formula  symmetry  method  density of states within about 0.2 eV of the Fermi level [states/eV per atom]
Ta3Si5  Pmmm  GGA-PBE  0.379